{"formula": "beta-Si3N4", "case": "arsenic at an interstitial site, most stable configuration on the diffusion path", "xc": "PBEsol", "remark": "not checked against measurements", "relaxation volume at charge -1, Fermi level at the top of the valence band [Å3]": 5.2, "relaxation volume for q = -1, E_F at the CBM [Å3]": 3.1}
{"formula": "amorphous In-Ga-Zn oxide (In:Ga:Zn = 2:1:2)", "case": "Ga atom (bonded to 4 O; 3.91 Å from the defect) at interstitial H (charge -1; as H on metal; nearest metals Zn at 1.6 Å, In at 2.0 Å, Zn at 2.8 Å, Zn at 3.5 Å and Zn at 3.6 Å)", "xc": "LAK on r2SCAN geometries", "remark": "such values missed their lab check; a learned potential made the glass; usually not the lowest form at this charge", "C_Q (e²qQ/h) of ⁷¹Ga [MHz]": 23.0}
{"formula": "clean (111) surface of copper", "case": "reaction [C2H5S]* + Ru(EtCp)2 → EtCp* + [C2H5S]Ru(EtCp) (Ru(EtCp)2 = bis(ethylcyclopentadienyl)ruthenium) at a full inhibitor layer of ethanethiol (bound by EtSH → C2H5S* + ½ H2; 6.1 per nm²), less one molecule per cell,, 1.48 nm² supercell", "xc": "r2SCAN+rVV10", "remark": "not checked against measurements; a lower path may exist; from a constrained structure, not a true saddle", "transition-state energy relative to the separated reactants [eV]": 3.24, "ΔE‡ (from the adsorbed state) [eV]": 4.02}
{"formula": "F atom elimination from CuHF upon gas-phase electron capture to leave the CuH⁻ anion", "xc": "CCSD(T)//ωB97X-D3(BJ)", "remark": "not checked against measurements", "thermochemical threshold at 0 K [eV]": 2.92}
{"formula": "dissociative (e,2e) ionization of gas-phase Ni(CO)2 to CO⁺ and neutral Ni(CO)", "xc": "r2SCAN-D4//ωB97X-D3(BJ)", "remark": "not checked against measurements", "thermochemical threshold at 0 K [eV]": 16.12}
{"formula": "interstitial O in amorphous In-Ga oxide (In:Ga = 1:5)", "case": "charge -1, with O bonded to Ga at 1.88 Å, Ga at 1.89 Å, Ga at 2.00 Å", "xc": "r²SCAN", "remark": "a learned potential made the glass", "net Bader charge of that oxygen atom [e]": -1.28}
{"formula": "gaseous CHFCl2⁻", "case": "doublet, in loosely held pieces, anion of: dichlorofluoromethane", "xc": "ωB97X-D3(BJ)", "C–H distance [Å]": 1.105, "C–F distance [Å]": 1.345, "minimum C-Cl distance [Å]": 1.725}
{"formula": "orthorhombic Rh5Si3", "sg": "Pbam", "case": "after r2SCAN structural relaxation, unit cell with c < a < b", "xc": "r²SCAN", "⟨v_F⟩ [×10⁵ m/s]": 3.03}
{"formula": "an As dangling bond (backed by one As, one Ga and one In) with S in place of the As near the interface of Al2O3 on As-terminated In0.5Ga0.5As(001)", "case": "0.9 Å into the In0.5Ga0.5As from interface 1, the upper As-terminated (001) face of In0.5Ga0.5As against Al2O3", "xc": "HISS", "remark": "one site in one model; includes a wider rearrangement of the stack; the same calculation in HSE06 missed its lab check", "thermodynamic charge-state transition energy (0/-2) from the valence band top of In0.5Ga0.5As [eV]": 0.51}
{"formula": "Al(NH3)Cl3 in solid form", "case": "crystal type: molecular, space group: Pbca, formula units per cell: 8", "xc": "r2SCAN-D4//rev-vdW-DF2", "remark": "the same calculation in rev-vdW-DF2 missed its lab check on differences between like compounds", "E_sub (no ZPE or thermal corrections) [kJ/mol]": 107.3, "sublimation enthalpy ΔH_sub at 298 K [kJ/mol]": 102.8, "D4 term of the sublimation energy excluding zero-point and thermal effects [kJ/mol]": 29.2}
{"formula": "Sc-doped polar orthorhombic ZrO2 (Pca2₁) with Sc on 6.25% of cation sites and charge-compensating vacancies on 1.56% of O sites", "case": "(111) film, 0% biaxial strain, Zr30Sc2O63 SQS cell, homogeneous polarization switching via the tetragonal phase", "xc": "LDA", "remark": "the same calculation in r2SCAN+rVV10 missed its lab check; real films switch at far lower fields", "E_c,int from the path's maximum slope, forward direction [MV/cm]": 8.4, "intrinsic switching field from the maximum slope of the energy path, backward [MV/cm]": 7.4}
{"formula": "PH adsorbed on Si-terminated CoSi2(111)", "xc": "rev-vdW-DF2", "Bader charge on the adsorbate (net) [e]": -0.54, "ΔΦ_ads at an area of 1.12 nm² per adsorbate [eV]": -0.15, "maximum harmonic vibrational wavenumber of the adsorbate [cm-1]": 2226}